Q: What does r2SCAN + T-matrix and Boltzmann transport give for the Ti_{Si} defect in 4H-SiC (4H polytype, quasi-cubic (k) Si site, neutral, 1e20 defects/cm³, averaged over directions) (remark: this method missed its lab check)?
A: The 300 K lattice thermal conductivity with phonon MFPs boundary-limited to 20 nm is 26.3 W m-1 K-1, the 300 K lattice thermal conductivity with phonon MFPs boundary-limited to 100 nm is 58.7 W m-1 K-1 and the 300 K lattice thermal conductivity with phonon MFPs boundary-limited to 1000 nm is 115 W m-1 K-1.